Computed values

Crystal & Symmetry & System & Method & Result \\
\hline
Pb2HfSnO6 & P4/mmm & - & GGA-PBEsol & direction-averaged hole mass mh (harmonic mean) 1.661 mₑ \\
ordered Ta0.5Nb0.5N & P321 & - & GGA-PBEsol & average volume per atom 11 Å³/atom \\
AlB2As3 & P-6m2 & under 2 GPa pressure & PBE+D3(BJ) & DOS near EF (about ±0.4 eV) 0.261 states/eV per atom \\
Mn6InGaC2 & P4/mmm & (001)-plane biaxial strain: -3% & GGA-PBE & average volume per atom 11 Å³/atom \\